| Crystal | Symmetry | System | expt. | Method | Remark | Result |
|---|---|---|---|---|---|---|
| Mg2SiGeO6 | C2/m | - | - | MS0 | - | calculated band gap 4.4 eV |
| LuScB4 | Pmmm | - | - | r2SCAN+SOC | - | volume per atom 11 Å3/atom |
| La4SeO | Cm | - | - | LDA | doubtful: it includes the strain energy of another functional's geometry | ΔE_mix vs. P63mc La2O and P63mc La2Se 55.67 meV/atom |
| CaPdAuP2 | I-4m2 | - | - | GGA-PBEsol | - | ab-plane ρ × λ 21.50 10⁻¹⁶ Ω m²; ρλ figure of merit for c-axis transport 15.38 10⁻¹⁶ Ω m²; Poisson's ratio (Hill) 0.353; longitudinal wave speed c_L in a polycrystal 4.497 km s⁻¹; S-wave velocity of the polycrystalline material 2.141 km s⁻¹; Debye temperature (elastic) 277.1 K |
| Ti3HfAl8 | P3m1 | - | - | r²SCAN | - | density of states N(E) averaged over approximately E_F ± 0.4 eV 0.409 states/eV per atom |
| InGa5Se5S | Cm | pressure: 2 GPa | - | HSE06+D3(BJ) | - | volume per atom 23 Å3/atom |
| HfCdGa2 | P4/mmm | - | - | optB88-vdW | - | E_f -0.2 eV/atom |
| NbW5 | P-3m1 | - | - | SevenNet-l3i5 (machine-learned potential) | - | elastic tensor component C44 79.13 GPa; Poisson's ratio (Hill) 0.379; longitudinal wave speed c_L in a polycrystal 4.837 km s⁻¹; S-wave velocity of the polycrystalline material 2.139 km s⁻¹; Debye temperature (elastic) 282.8 K |
| Sn5S3Te2 | C2/m | - | - | AM05 | - | volume per atom 27 Å3/atom |
| CsMgBr3 | P63/mmc | - | - | vdW-DF-cx | - | calculated smallest direct gap 4.242 eV |
| Ga3AlN4 | R3m | -1.6% uniaxial strain along [11-20] | - | GFN1-xTB (tight binding) | - | volume per atom 13 Å3/atom |
| Au2Cu | I4/mmm | - | - | WC+SOC | - | density of states N(E) averaged over approximately E_F ± 0.2 eV 0.278 states/eV per atom; Fermi velocity averaged over the Fermi surface 10.15 10⁵ m/s |
| Ba3Sn2O7 | Cmmm | - | - | r²SCAN | - | hole effective mass (harmonic mean over directions) 1.294 mₑ |
| NaTlZnS2 | C2/m | - | - | r²SCAN | - | static dielectric constant 11 |
| CaZnSiTe4 | I-4 | - | - | BLYP+U | - | average high-frequency dielectric constant 6.850; directionally averaged long-wavelength refractive index 2.617 |
| 3C-SiC | - | - | density = 3.217 g/cm³ (β, zincblende, x-ray), a = 4.348 Å (cubic) | r²SCAN | - | density 3.224 g/cc; avg. NN distance r_NN 1.886 Å; a-axis lattice constant 4.355 Å; smallest separation between any silicon atom and another atom 1.886 Å |